Compound & Case & Functional & Remark & E_t − E_v (0/-1), a-Si3N4 [eV] & CTL (0/-1) depth below the a-Si3N4 CBM [eV] & E_t − E_v (0/-1), a-SiO2 [eV] & CTL (0/-1) depth below the a-SiO2 CBM [eV] \\
\hline
Si dangling bond (backed by two N and one O) near the interface of SiO2 on Si3N4 & 0.7 Å into the a-Si3N4 from interface 2 & HSE06 & one site in one model; this method missed its lab check & 2.37 & 2.07 & 4.70 & 2.77 \\